P63mc 4H-SiC with 0.781% substitution of C by In (3.8×10²⁰ cm⁻³) (periodic array of neutral dopants, site beside 4 Si (hexagonal), at the undoped r2SCAN lattice, site symmetry 3m, no spin-orbit coupling) was studied in r2SCAN (remark: not checked against measurements; another form is close in energy, and other methods may prefer it), where its calculated mean energy of the lowest minority-spin In p level in the gap (above the valence band edge) equals 1.13 eV, its calculated bottom of the lowest minority-spin In p level in the gap (above the valence band edge) equals 1.10 eV, its calculated top of the lowest minority-spin In p level in the gap (above the valence band edge) equals 1.15 eV, its filling of the lowest minority-spin In p level in the gap equals 100 % and its share on In of the lowest minority-spin In p level in the gap equals 31 %.